r²SCAN+rVV10 predicts that a-Hf0.65Al0.35O0.73N0.73 (remark: a learned potential made the glass; this method failed its lab check; its conductivities tend to be low) has an Allen-Feldman thermal conductivity at 600 K of 0.963 W/m·K.
r²SCAN+rVV10 predicts that a-Se80Si15Ge5 (remark: a learned potential made the glass; this method failed its lab check; its conductivities tend to be low) has an Allen-Feldman thermal conductivity at 100 K of 0.111 W/m·K, an Allen-Feldman thermal conductivity at 150 K of 0.117 W/m·K, an Allen-Feldman thermal conductivity at 200 K of 0.121 W/m·K, an Allen-Feldman thermal conductivity at 250 K of 0.122 W/m·K, an Allen-Feldman thermal conductivity at 400 K of 0.125 W/m·K and an Allen-Feldman thermal conductivity at 500 K of 0.125 W/m·K.
r²SCAN+rVV10 gives amorphous H35C27B20N18 at 2.820 g/cm³ (remark: a learned potential made the glass; the glass is under strong stress; this method failed its lab check; its conductivities tend to be low) an Allen-Feldman thermal conductivity at 600 K of 2.69 W/m·K.
r²SCAN+rVV10 predicts that a-ZrO2-TiO2-La2O3 (41.3 mol% TiO2 and 5.8 mol% La2O3, balance ZrO2) (remark: a learned potential made the glass; this method failed its lab check; its conductivities tend to be low) has an Allen-Feldman thermal conductivity at 600 K of 1.16 W/m·K.